{"formula": "Y2Mn2O7", "sg": "Fd-3m", "xc": "DFT-HSE06", "theoretical smallest valence-to-conduction band separation at the same k-point [eV]": 2.76}
{"formula": "orthorhombic BaMg2O3", "sg": "Immm, #71", "case": "no spin", "xc": "DFT-r2SCAN", "E_form [eV atom⁻¹]": -2.82}